r²SCAN-D4//ωB97X-D3(BJ) run on HfF(OH)3 → Hf(OH)3 + F (gas phase) (remark: not checked against measurements) finished: bond dissociation energy at 0 K = 6.88 eV